DFT results

| Compound | System | Theory | Remark | Site-averaged aa component of the Ta Born effective charge tensor [e] | avg. Ta Born effective charge (BEC, bb component) [e] | Mean Born effective charge Z*cc of Ta [e] | Site-averaged aa component of the O Born effective charge tensor [e] | avg. O Born effective charge (BEC, bb component) [e] | Mean Born effective charge Z*cc of O [e] |
|---|---|---|---|---|---|---|---|---|---|
| anatase TiO2 with 1 Nd for Ti and 1 Ta for Ti in 16 formula units | lowest arrangement found, stress-free, space group P1, the ideal anatase cell's axes a ≤ b | PBEsol on r2SCAN+rVV10 geometries | not checked against measurements | 7.19 | 6.80 | 6.94 | -3.08 | -3.09 | -2.71 |